Simulation summary

## C2H4 adsorbed on bare Pt(111), coverage 0.94 per nm², intact
r2SCAN+rVV10 results
shortest bond from adsorbate C to surface Pt: 2.09 Å
largest change in C-C bond length on adsorption: 0.161 Å
largest change in C-H bond length on adsorption: 0.007 Å